crystal; space group; functional; remark; heat of formation [eV per atom]
CuYbAs2; P4/nmm, No. 129; GGA-PBEsol; -; -0.72
LiBiBaSSe2; Cmcm, No. 63; r²SCAN; -; -1.40
AgPdSrAs2; P4/nmm, No. 129; r2SCAN-L; doubtful: it includes the strain energy of another functional's geometry; -0.65
Ag3Pd2Pt; P-3m1, No. 164; HSE; -; -0.06